First-principles data

formula	symmetry	system	functional	remark	result
V<sub>4</sub>TaHfN<sub>6</sub>	P3m1	-2.4% biaxial strain parallel to (10-10)	PBE	-	average DOS within approximately ±0.4 eV of the Fermi level 0.638 states/eV per atom
InTlS<sub>3</sub>	R3m	+1% biaxial strain parallel to (0001)	PBE+D3(BJ)	-	relative change in the (0001) interplanar spacing -1.133 %
CdHg<sub>2</sub>	I4/mmm	using the Hf<sub>2</sub>Cd cell parameters	PET-OMAD-S (machine-learned potential)	without LO-TO splitting	highest optical phonon frequency at Γ 109 1/cm
VMnAsP	P3m1	pressurized to 1.5 GPa	PET-OMat-S (machine-learned potential)	-	cell volume per atom 14.0 Å³ per atom